formula, symmetry, system, experiment, method, remark, result
BaGaZn3, "I4mm, no. 107", -, -, PBEsol, -, "elastic stiffness coefficient c33 70.99 GPa; elastic stiffness coefficient c44 32.67 GPa; isotropic Poisson ratio (VRH) 0.299; speed of sound (longitudinal, polycrystalline) 3.688 km s⁻¹; isotropic aggregate VS 1.974 km s⁻¹; Debye temperature from elastic constants 237.4 K"
P6Sc5Y(0 1 0) surface, "C2/m, no. 12", 11.3 Å film, -, HSE06, -, workfunction 4.36 eV
BaBiClI5Li, "P1, no. 1", -, -, PBEsol, -, volumetric mass density 4.877 g/cm3; mean distance to the closest neighbouring atom 2.836 angstrom; lattice constant a 7.176 angstrom; unit-cell edge length b 7.352 angstrom; unit-cell edge length c 7.500 angstrom; average distance between Cl and its 3 nearest neighbours 2.738 angstrom
CrAl3, I4/mmm, -, -, r2SCAN+rVV10, -, density of electronic states g(E) within roughly 0.4 eV on either side of the Fermi level 0.284 states/eV per atom; largest single-site spin moment (m_max) 2.837 μ_B
Ga2S3, "Cmc21, no. 36", "isolated sheet, 1 layer", bulk Ga2S3 (α): optical gap 3.42 eV (77 K), HISS, -, calculated E_gap 3.42 eV
Ba3Sc4O9, R-3m, -, -, PBEsol, -, incompressibility 130 GPa
NSc2(11-20) surface, "R-3m, no. 166", 6.4 Å film, -, r2SCAN, -, workfunction 3.15 eV
Mo3P7Ta2W2, "P3m1, no. 156", -, -, HSE06, -, density of electronic states g(E) within roughly 0.4 eV on either side of the Fermi level 0.270 states/eV per atom
Bi3NbO7, "C2221, no. 20", "neutral Bi_Nb center, 44-atom cell, from the pure elements", -, LDA, doubtful: it includes the strain energy of another functional's geometry, ΔEf 6.90 eV
Fe2Mn2Ni5Pt4, "Cm, no. 8", -, -, PET-OMat-S (machine-learned potential), -, ΔHf -0.17 eV per atom
AsS2SeSn4, "P2/m, no. 10", "I_S center (site 1 of 2), 1 in 8", -, HSEsol, -, density of electronic states g(E) within roughly 0.4 eV on either side of the Fermi level 0.263 states/eV per atom
AlCu4(1 0 1) surface, "I4/m, no. 87", 9.2 Å film, -, PBEsol, -, workfunction 4.51 eV
As2Ga2InSb, "I-4m2, no. 119", "Be_Ga center, 1 in 10", -, TM, -, calculated HOMO-LUMO gap 0.000 eV
MnPd7, "Fm-3m, no. 225", "neutral H_i center, 32-atom cell, Pd-rich", -, PET-OMat-S (machine-learned potential), not the ground state, ΔEf -0.08 eV
BiLi12Sb3, "Imm2, no. 44", -, -, SevenNet-l3i5 (machine-learned potential), -, ΔHf -0.60 eV per atom
Cu3La4Pt, "Pmm2, no. 25", -, -, HISS+SOC, -, calculated E_gap 0.00 eV
Cu3Nb2O8(0 0 1) surface, "P-1, no. 2", 5.8 Å film, -, r2SCAN+D3(BJ), not the ground state, largest single-site spin moment (m_max) 0.669 μ_B
InGaP2, R-3m, "Cd substituting for In, 1 in 8", -, PBEsol, -, substitutional energy 0.41 eV
A15 Nb3Ge, Pm-3n, "Ir substituting for Ge, 25% Ir", -, LAK, -, density of electronic states g(E) within roughly 0.4 eV on either side of the Fermi level 0.837 states/eV per atom
AuSiSr, "P-6m2, no. 187", -, -, MS-B86bl, doubtful, density of electronic states g(E) within roughly 0.4 eV on either side of the Fermi level 0.489 states/eV per atom
Mn5Si3-type Si3Y5, -, "Ta_Y center (15-fold site), 1 in 20", -, r2SCAN, -, substitutional energy 2.12 eV
AgKPRb, "P21/m, no. 11", "neutral Va_K center, 32-atom cell", -, PBEsol, "doubtful: the moment doesn't fit the electron count, so bands are partly filled on this k-mesh", net μ_spin per cell 0.751 μ_B; largest single-site spin moment (m_max) 0.096 μ_B
AlCoLa, "Pbcm, no. 57", "Rh_Co center, 1 in 8", -, PBEsol, -, substitutional energy -1.20 eV
LaPRh, "I41md, no. 109", "Sr_La center, 1 in 10", -, BEEF-vdW, doubtful: it includes the strain energy of another functional's geometry, substitutional energy 1.09 eV